Calculations on tetragonal MgCl2 (magnesium chloride) (P4_2/mnm) with HSE06@PBE yield a calculated VBM–CBM gap of 6.2 eV. Measurements on MgCl2 (R-3m) find a band gap of 9.2 eV.
With HSE06@PBE, we obtain for β-Y2Si2O7 (C2/m) a calculated VBM–CBM gap of 6.7 eV.